{"formula": "gas-phase reaction MoCl3(NH2)2 → MoCl2(NH2)2 + Cl", "xc": "ωB97M(2)//PBE0-D3(BJ)", "BDE_298 [kJ/mol]": 290.6}